Calculated properties

rhombohedral CsTe2Zr (R-3m, rhombohedral) was studied in r²SCAN+rVV10, where its elastic shear modulus equals 20 GPa and its tensile modulus equals 51 GPa.
Within r²SCAN+U, triclinic Ge3Mo2O9 (P-1, triclinic) is found to have an elastic shear modulus of 106 GPa and a tensile modulus of 272 GPa.
Nb2MoCN2 (Amm2) was studied in DFT (PBEsol), where its elastic shear modulus equals 234 GPa and its tensile modulus equals 574 GPa.
Pb2PoO6 (P-31m) was studied in DFT (r2SCAN), where its elastic shear modulus equals 59 GPa and its tensile modulus equals 157 GPa.
Within DFT (r2SCAN), tetragonal Ba4O6Ti (I4/mmm, tetragonal) is found to have an elastic shear modulus of 49 GPa and a tensile modulus of 126 GPa.
triclinic O28Ta3TcThY11 (P1, triclinic) was studied in DFT (r2SCAN), where its elastic shear modulus equals 86 GPa and its tensile modulus equals 217 GPa.
monoclinic C6Ti5V4 (C2/m, monoclinic) was studied in DFT (r2SCAN), where its elastic shear modulus equals 137 GPa and its tensile modulus equals 338 GPa.
Within DFT (r2SCAN), orthorhombic potassium metasilicate (Cmcm, orthorhombic) is found to have an elastic shear modulus of 25 GPa and a tensile modulus of 64 GPa.